Calculated properties

We ran r²SCAN on AlGa3N3P (Cm) and found that its mean distance from Ga to its 4 nearest neighbours is 2.062 Å and its mean distance from Al to its 4 nearest neighbours is 2.024 Å.
When monoclinic CdAsS2Br (C2/m) is calculated with PET-OMat-S+D3(BJ) (machine-learned potential), the volume is 23.0 Å³/atom.
When BaAu2In2 (I4/mmm) is calculated with SOGGA, the density of states within about 0.2 eV of the Fermi level is 0.586 states/eV per atom.
We ran GGA-PBEsol on titania-II (-0.5% biaxial strain parallel to (001)) and found that its energy relative to the unstrained cell is 0.567 meV/atom and its mean in-plane stress, positive in tension is -1.806 GPa.
When orthorhombic IrPSe (Pmn21) is calculated with GGA-PBEsol, the static dielectric constant is 19.9.
When tetragonal HfMoN (P4/nmm) is calculated with DFT-LDA, the volume is 12.6 Å³/atom.
When NbPd2 (Immm) (at 6 GPa) is calculated with PET-OMat-S (machine-learned potential), the volume is 15.5 Å³/atom.
We ran HSE on BaAuGa3 (I4mm) and found that its formation energy is -0.55 eV/atom.
We ran r²SCAN on rhombohedral Ca2PtSe (R-3m) and found that its formation energy is -1.48 eV/atom.
When tetragonal Mg2Zn3O5 (I-4m2) is calculated with r²SCAN, the formation energy is -2.15 eV/atom.
When tetragonal Na4Be4AsP3 (I4mm) is calculated with r²SCAN, the volume is 16.1 Å³/atom.
When tetragonal Au2NiSn (P4/mmm) is calculated with GGA-PBEsol, the formation energy is -0.02 eV/atom.